{"compound": "RhSi", "space_group": "Pnma", "system": "Mg interstitial (Mgᵢ)", "method": "r2SCAN meta-GGA", "remark": "not checked against measurements; it pushes an atom of Si off its site", "dissolution energy of Mg, referenced to bulk Mg [eV]": 2.81}